Simulation summary

Compound; Space group; Theory; Electronic density of states near the Fermi level (within about 0.4 eV) [states/eV per atom]
orthorhombic copper cadmium tin selenide; Ama2, #40; DFT-LDA; 0.360